DFT results

r2SCAN+rVV10 run on Sc2IBr3 (C2/m) finished: depth of the monolayer valence band maximum below the vacuum level = 4.11 eV, depth of the monolayer conduction band minimum below the vacuum level = 3.77 eV, net magnetic moment of the monolayer = 0.00 μB per formula unit, layer thickness z_max − z_min from atomic coordinates = 3.80 Å, single-layer strain on separation from the parent crystal = 0.0 %, centre-to-centre layer separation in the crystal = 6.86 Å
r2SCAN+rVV10 run on Bi2 S5 Te1 (Cmcm) finished: depth of the monolayer valence band maximum below the vacuum level = 5.89 eV, depth of the monolayer conduction band minimum below the vacuum level = 4.84 eV, layer thickness z_max − z_min from atomic coordinates = 5.79 Å, centre-to-centre layer separation in the crystal = 6.98 Å, nearest atom-pair distance across the interlayer gap = 3.12 Å